Compound  Space group  System  Method  Remark  Result
O vacancy near the monoclinic-ZrO₂(001)/amorphous-SiO₂ interface  -  1.5 Å into the monoclinic ZrO2 from interface 1, at a site bonded to 3 Zr  TASK  one site in one model; the same calculation in HSE06 missed its lab check  CTL (+1/0) relative to the m-ZrO₂ VBM 3.77 eV; CTL (0/-1) relative to the m-ZrO₂ VBM 4.57 eV
reaction Al(CH3CH(CH3)O)(N(CH3)2)* → Al(CH3CH(CH3)O)* + N(CH3)2* on Al-terminated Al3Ti(110)  -  -  harmonic transition-state theory on optB88-vdW//rev-vdW-DF2  the same calculation in rev-vdW-DF2 missed its lab check on barriers  log10 of the forward rate coefficient in s⁻¹ at 200 °C 2.5; log10 of the forward rate coefficient in s⁻¹ at 300 °C 4.5; log10 of the forward rate coefficient in s⁻¹ at 400 °C 6.0; log₁₀(k_−1/s⁻¹), reverse step, per site with θ = 1 for each reacting adsorbate, T = 300 °C 8.8
gaseous Si(OEt)2  -  name: diethoxosilicon  ωB97M-V//ωB97X-D3(BJ)  -  energy of the optimised cation relative to the vertically ionised molecule -0.70 eV
gaseous ZrF4(py)  -  name: tetrafluoro(pyridine)zirconium  ωB97M-V//ωB97X-D3(BJ)  not checked against measurements  ionization energy without geometry relaxation 10.57 eV; AIE (cation is a loosely bound fragment complex) 9.94 eV; vertical EA 0.33 eV; AEA 0.99 eV; E(neutral) − E(anion) at the anion's equilibrium geometry 1.62 eV
gaseous Zr2(C8H13O3)2(OiPr)6 in the saturated vapor over solid Zr2(C8H13O3)2(OiPr)6 (C8H13O3 has SMILES CC([O-])=CC(=O)OC(C)(C)C)  -  molecular crystal, space group P-1, 2 formula units per primitive cell  PBE0-D4//rev-vdW-DF2  the same calculation in rev-vdW-DF2 missed its lab check on differences between like compounds; melting and decomposition are ignored; this method overstates metal-organics' vapor pressures, on average over tenfold; a very soft mode may overstate the entropy and pressure  mole fraction in the saturated vapor at a total pressure of 1 Torr 0.60
Al₂O₃ (amorphous, 7.2 surface OH per nm²)  -  F atom (bonded to Si; F-Si 1.69 Å; one of 3 alike) of intact adsorbed SiF4, coverage 0.90 per nm²  HSE06 ΔSCF on r²SCAN+rVV10 geometries  its lab check passed, but had no case like this; one small patch, and a learned potential made the glass; the surface is metastable, as it has a lower form; a bond of the surface opens  binding energy Eb of the fluorine 1s level with respect to the vacuum level of the surface without adsorbates (calibrated to one measured line) 691.07 eV
monoclinic zirconium(IV) oxide  #14  Hᵢ-Fᵢ complex, charge 0  DFT (r2SCAN)  such values missed their lab check  initial-state O 1s BE shift vs. pristine bulk (one atom, 3.5 Å from defect center) -0.04 eV; initial-state O 1s BE shift vs. pristine bulk (one atom, 3.6 Å from defect center) 0.04 eV; initial-state O 1s BE shift vs. pristine bulk (one atom, 4.0 Å from defect center) -0.11 eV; initial-state O 1s BE shift vs. pristine bulk (one atom, 4.3 Å from defect center) 0.18 eV; initial-state O 1s BE shift vs. pristine bulk (one atom, 5.5 Å from defect center) -0.14 eV
loss of one H atom from adsorbed CH₃CCH₂ to the surface, forming CH₂CCH₂* and H*, on Al-terminated CuAl₂(001) (θ phase)  -  -  r²SCAN+rVV10//rev-vdW-DF2  the same calculation in rev-vdW-DF2 missed its lab check  activation energy from the adsorbed reactant 1.53 eV
WSi2  I4/mmm  Co on W's site  PBEsol on r²SCAN geometries  -  magnetic moment on the Co atom 0.56 μB
SnO₂ in the rutile structure  -  stress-free, space group P42/mnm, the ideal rutile cell's axes a ≤ b, single domain at 0 K and fixed strain  DFT (PBEsol)  the same calculation in r2SCAN+rVV10 missed its lab check; the gap is narrow, which makes responses unsure  total (electronic + ionic) dielectric constant along a 13.5; zero-frequency dielectric constant for E ∥ b 13.5; c-axis static dielectric constant 10.4
wurtzite aluminium nitride  #186  N_Al, charge +3, spin 1/2, about Cs symmetry, nucleus: Al with 4 N at 1.88 to 1.91 Å, 4.77 Å from the atom with the most spin, mean of 2 alike  DD-PBE0 on HSE06 geometries  the sign means little, as η is near 1  ²⁷Al quadrupolar coupling constant 2.62 MHz
T-phase (P42/nmc) HfO₂ (110) film with 6 layers of metal ions and vacuum on both sides  -  indexed on a 3.6 × 3.6 × 5.2 Å cell, with 1 × (O replaced by 2 F) on each face per 26 Å² cell  r²SCAN+rVV10  not checked against measurements; it may have no barrier to the lower form; only metastable  Δd_1,2/d_bulk (cation layers counted from the higher-vacuum-level face) 2.4 %; Δd_2,3/d_bulk (cation layers counted from the higher-vacuum-level face) 0.1 %; Δd_3,4/d_bulk (cation layers counted from the higher-vacuum-level face) 0.5 %; Δd_4,5/d_bulk (cation layers counted from the higher-vacuum-level face) -0.3 %; Δd_5,6/d_bulk (cation layers counted from the higher-vacuum-level face) 2.7 %
CH₃CNCH₂ on Ni/Si-terminated NiSi(111)  -  -  optB88-vdW//rev-vdW-DF2  the same calculation in rev-vdW-DF2 missed its lab check  ΔEf (vs. CH₄(g), NH₃(g), H₂(g)) 2.46 eV
CH₂CHCHCCH₂* → CH₂CCHCCH₂* + H* step on the Si-terminated PtSi(011) slab (axes b < a < c)  -  -  harmonic transition-state theory on rev-vdW-DF2  this method missed its lab check on barriers  log10 of the forward rate coefficient in s⁻¹ at 200 °C -4.9; log10 of the forward rate coefficient in s⁻¹ at 300 °C -1.8; log10 of the forward rate coefficient in s⁻¹ at 400 °C 0.3; log₁₀(k_−1/s⁻¹), reverse step, per site with θ = 1 for each reacting adsorbate, T = 300 °C 2.4; log10 of the reactive sticking probability at 300 °C 0.0
the reactant complex of the gas-phase abstraction Ru(cymene)(chd) + H → Ru(cyclo[C(CH(CH3)2)CHCHC(CH2)CHCH])(chd) + H2  -  doublet; chd: 1,3-cyclohexadiene, cymene: p-cymene  ωB97X-D3(BJ)  -  d(C–H) for the bond broken by the reaction 1.10 Å; Mayer bond order for the carbon–hydrogen bond that undergoes cleavage in the reaction 0.96; H–H distance (bond formed in the reaction) 5.74 Å; H–H Mayer bond order (bond formed in the reaction) 0.00
amorphous-phase Ga₂O₃  -  O atom (bonded to 3 Ga at 1.80 to 2.14 Å) (the lower in coupling of 2 such), defect-free, quenched sample 4  DFT (r2SCAN)  such values missed their lab check; a learned potential made the glass  ¹⁷O C_Q 4.98 MHz; η (EFG) 0.62
amorphous In-Ga-Zn-O (In:Ga:Zn = 1:2:1)  -  O atom (bonded to 4 Zn; to 3 Zn without the defect; 2.99 Å from the defect) at an O vacancy holding one H (charge -1; as H on metal; the missing O was bonded to 1 In, 2 Ga and 1 Zn; nearest metals Zn at 1.8 Å, In at 2.2 Å, Ga at 2.4 Å, Ga at 3.1 Å and Zn at 3.4 Å)  HSE06 on r²SCAN geometries  such values missed their lab check; a learned potential made the glass; it may ionize in a larger cell; metals trap two of the electrons, and in HSE06 such forms are almost never as stable as charge +1; the sign means little, as η is near 1  ¹⁷O C_Q 1.94 MHz
a C dangling bond (backed by three Si) near the interface of nitrided SiO2 on the polar faces of 4H-SiC  -  1.0 Å into the 4H-SiC from interface 2, the C face, (000-1), of 4H-SiC against nitrided SiO2  hybrid DFT (HSE06)  one site in one model; shallow levels aren't counted  stable charge state q at EF = EV (4H-SiC) 0.00 e; stable defect charge in the n-type limit (EF = E_CBM) of 4H-SiC -1 e
zinc- and silicon-codoped wurtzite AlN, with 8.33% and 8.33% of cation sites occupied, respectively  -  (0001) film at +1% biaxial strain, one quasi-random Al40Zn4Si4N48 cell, uniform polarization reversal through the layered hexagonal structure  DFT-LDA  not checked against measurements  ferroelectric switching barrier 351.1 meV per formula unit; total energy change on polarization reversal with the dopant configuration frozen 0.6 meV per formula unit; half the switched polarization along c 132.8 μC/cm²
a-Ta₂O₅ with an OH site density of 4.7 sites/nm²  -  reaction MoF6 → MoF5* + F* (with one of the surface's O pulled off it and onto the Mo in the product's settled form), 1.27 nm² cell, gas at 10 Pa  transition-state theory on optB88-vdW//r²SCAN+rVV10  r2SCAN+rVV10 missed its lab check on sticking probabilities; includes a surface proton's move; one patch of a glass that a learned potential made; the slab has a lower form; with estimated vibrations  log10 of the rate constant from the adsorbed state in s⁻¹ at 250 °C 7.6
gas-phase ion-pair formation e⁻ + HNEt2 → CH3CH2NHCH2⁺ + CH3⁻ + e⁻  -  parent molecule: diethylamine  CCSD(T)//ωB97X-D3(BJ)  not checked against measurements  reaction threshold energy from thermochemistry at 0 K 9.08 eV
a-Si₃N₄ with 4.3 NH₂/nm² and 4.3 NH/nm²  -  reaction N-H* + HfCl4 → N-HfCl3* + HCl at a full inhibitor layer of butylamine (bound by BuNH2 → C4H11N*; 1.7 per nm²), less one molecule per cell,, 1.16 nm² cell  r²SCAN+rVV10  not checked against measurements; its edge-sharing tetrahedra may be unusually reactive; one patch of a glass that a learned potential made; the slab has a lower form  ΔE_rxn (separated reactants → separated products) -0.95 eV
AlH(CH₃)Br* → Al(CH₃)Br* + H* on Al/Sc-terminated Al₃Sc(111)  -  -  RPBE//rev-vdW-DF2  this method puts whole depositions too far uphill  energy change of the surface reaction, each species adsorbed on its own -0.41 eV
4H-carborundum  #186  Rhᵢ, net spin 1 μB at charge 0 and 0 μB at charge -1  HSE06 + one-dimensional multiphonon theory  the carrier changes its orbital on the way; from an extrapolated curve; other routes probably dominate; depends on where the coupling is taken; such values missed their lab check badly, and real capture can be far faster  hole trapping cross-section at 300 K, direct multiphonon mechanism, trap charge -1 before capture 2e-17 cm²; hole trapping cross-section at 150 K, direct multiphonon mechanism, trap charge -1 before capture 2.1e-17 cm²; hole trapping cross-section at 450 K, direct multiphonon mechanism, trap charge -1 before capture 2.9e-17 cm²; direct multiphonon rate coefficient for hole capture at T = 300 K into the defect with initial charge q = -1 1.9e-10 cm³/s; activation energy of the hole capture cross section near 300 K for charge state -1 0.01 eV
amorphous In-Ga-Zn oxide (In:Ga:Zn = 5:1:3)  -  O atom (bonded to 2 In and 1 Ga; 3.87 Å from the defect) at interstitial H (charge -1; as a hydroxyl; nearest metals Ga at 2.4 Å, Ga at 2.5 Å, In at 2.6 Å, Zn at 3.0 Å and In at 3.1 Å)  LAK on r²SCAN geometries  such values missed their lab check; a learned potential made the glass; it may ionize in a larger cell; metals trap two of the electrons, and in HSE06 such forms are almost never as stable as charge +1; includes a lasting rearrangement of the glass  ¹⁷O C_Q 3.60 MHz
amorphous In-Ga-Zn-O (In:Ga:Zn = 1:1:2)  -  In atom (bonded to 5 O at 2.02 to 2.26 Å), defect-free, quenched sample 5  LAK on r²SCAN geometries  such values missed their lab check, which had only other elements; a learned potential made the glass  ¹¹⁵In NQCC (C_Q) -362 MHz
surface reaction CH₃C(O)CHCCHC(ads) + O(ads) → CH₂C(O)CHCCHC(ads) + OH(ads) on Ir(111)  -  -  optB88-vdW//rev-vdW-DF2  not checked against measurements  energy change of the surface reaction, each species adsorbed on its own 0.17 eV
reaction SiH3OC(CH3)(CHC(CH3)(O))* → acac* + SiH3* on Sc/Si-terminated ScSi(010) (axes c < a < b)  -  acac: acetylacetonate  r²SCAN+rVV10//rev-vdW-DF2  the same calculation in rev-vdW-DF2 missed its lab check; the program warned about an electronic state; it probably has a faster way to split  TS energy vs. gas-phase reactant -3.35 eV
amorphous-phase InGaZnO₄  -  In atom (bonded to 5 O; 2.99 Å from the defect) at an O vacancy (charge +2; the missing O was bonded to 1 In, 1 Ga and 2 Zn; nearest metals Zn at 1.9 Å, Ga at 2.1 Å, Zn at 2.5 Å, In at 3.0 Å and Ga at 3.1 Å)  DFT (r2SCAN)  such values missed their lab check, which had only other elements; a learned potential made the glass  ¹¹⁵In NQCC (C_Q) -145 MHz; η (EFG) 0.89
polar orthorhombic Hf₀.₅Zr₀.₅O₂ (space group 29) with a cation-site Ti fraction of 6.25%  -  (001) film at +1% biaxial strain, one quasi-random Hf15Zr15Ti2O64 cell, uniform polarization reversal with the polar and spacer layers swapping roles  DFT (PBEsol)  the same calculation in r2SCAN+rVV10 missed its lab check; real films switch at far lower fields  intrinsic coercive field from max. dE/dP along the path, forward switching 24.6 MV/cm; intrinsic coercive field from the maximum slope of the switching path, backward 24.4 MV/cm
bare TiN(100) slab  -  (cyclopentadienyl)tris(dimethylamido)hafnium adsorbed, 1.16 nm² cell, gas at 10 Pa  transition-state theory on optB88-vdW//r²SCAN+rVV10  not checked against measurements; crowded by its periodic images  log10 θeq of the intact molecule at 250 °C, neglecting reactions -1.5
clean Mo(110)  -  ordered monolayer of the phosphonic acid C10H6F17O3P (R-PO(OH)2 → RPO3* + H2, R = 1H,1H,2H,2H-perfluorodecyl), 2.38 molecules per nm², 1 per cell  rev-vdW-DF2  not checked against measurements  monolayer formation energy per molecule from the uncoated substrate and the vapor (negative values favorable) -3.85 eV; grafting energy per unit area from the vapour onto the ungrafted surface (negative = favourable) -9.2 eV/nm²; substrate work function before coating 4.84 eV